Calculated properties

Within scalar-relativistic r2SCAN, the Ga + Mo system (two neutral atoms in free space) (lowest-energy state found, separate α and β spatial orbitals) is found to have a ⟨S²⟩ at 1.3 Å of 3.77, a ⟨S²⟩ at 1.4 Å of 3.78, a ⟨S²⟩ at 1.5 Å of 3.79, a ⟨S²⟩ at 1.6 Å of 3.80, a ⟨S²⟩ at 1.8 Å of 3.85 and a ⟨S²⟩ at 2 Å of 8.88. Within HSE06 on r2SCAN geometries, a Ga atom (bonded to 4 O; 3.62 Å from the defect) at an O vacancy (charge 0; the missing O was bonded to 1 In, 1 Ga and 1 Zn; nearest metals Ga at 1.6 Å, Zn at 1.8 Å, In at 2.0 Å, Zn at 3.4 Å and Ga at 3.5 Å) in amorphous 1:2:1 indium-gallium-zinc oxide (remark: such values missed their lab check; a learned potential made the glass) is found to have a nuclear quadrupole coupling constant C_Q of ⁷¹Ga of 20.1 MHz. phenol adsorbed on Si(100)-(2×1), with one Cl on each dimer atom (coverage 0.85 per nm², intact) was studied in RPBE-D3//r2SCAN+rVV10 (remark: not checked against measurements), where its ΔE_ads (negative means binding) equals -0.32 eV. the Σ5 (210)[001] symmetric tilt grain boundary in θ-CuAl2 was studied in RPBE (remark: not checked against measurements), where its σGB (grain boundary energy) equals 0.333 J m-2. nitrogen substituting for oxygen in amorphous indium gallium zinc oxide (In:Ga:Zn = 1:1:4) was studied in HSE06 (remark: a learned potential made the glass; not checked against measurements, and a related check on crystals missed; a single hole may be bound too weakly), where its standard deviation of the (+1/0) charge transition level over sites equals 0.38 eV, its standard deviation of the (0/-1) charge transition level over sites equals 0.33 eV, its standard deviation across defect sites of the +1/0 thermodynamic transition level measured from the valence band edge equals 0.36 eV and its standard deviation across defect sites of the 0/-1 thermodynamic transition level measured from the valence band edge equals 0.33 eV. Within DD-r2SCAN, a Ta_i center in monoclinic HfO2 (total magnetic moment 1 μB for q = 0 and 0 μB for q = -1) (remark: the host also self-traps holes; such values missed their lab check) is found to have a luminescence band width at 0 K for capture of a hole by the defect with charge -1 of 0.43 eV. the gas-phase dissociation BFCl⁺ → BCl + F⁺ was studied in ωB97M-V//ωB97X-D3(BJ) (remark: not checked against measurements), where its fragmentation energy at 0 K equals 15.00 eV. Within PBE0-D3(BJ)//ωB97X-D3(BJ), gas-phase I⁺ formation via e⁻ + CdI → Cd + I⁺ + 2e⁻ (remark: not checked against measurements) is found to have a thermochemical threshold at 0 K of 11.50 eV. Within HSE06, an H interstitial near the Al2O3/GaN(0001) interface (5.1 Å from interface 2 toward the GaN bulk, N-polar GaN(000-1) in contact with Al2O3, +1 charge state bonded to 1 N, -1 charge state bonded to 3 Ga) (remark: one site in one model; this method missed its lab check) is found to have a +1/-1 trap level above the GaN valence band edge of 2.87 eV, an energy from the +1/-1 defect transition level up to the GaN CBM of 0.34 eV, an Et − Ev (+1/-1), a-Al2O3 of 4.35 eV and a (+1/-1) charge transition level below the CBM of amorphous Al2O3 of 1.08 eV. Within ωB97M-V//ωB97X-D3(BJ), the reactant complex of the gas-phase abstraction Ru(cymene)(chd) + OH → Ru(cyclo[C(C(CH3)2)CHCHC(CH3)CHCH])(chd) + H2O (doublet; chd: 1,3-cyclohexadiene, cymene: p-cymene) (remark: not checked against measurements) is found to have a H(298 K) − ΣH(free reactants, 298 K) of -138.5 kJ/mol. Within B2GP-PLYP-D3(BJ)//ωB97X-D3(BJ), the gas-phase dissociative ionization e⁻ + Mo(cod)(CO)2 → Mo(cod)(CO) + CO⁺ + 2 e⁻ (cod: 1,5-cyclooctadiene) (remark: not checked against measurements) is found to have a thermochemical threshold at 0 K of 16.09 eV. gaseous Ga(acac) (name: (acetylacetonato)gallium) was studied in ωB97X-D3(BJ), where its net Hirshfeld charge on the Ga atom equals 0.21 e and its acac ligand charge (Hirshfeld) equals -0.21 e.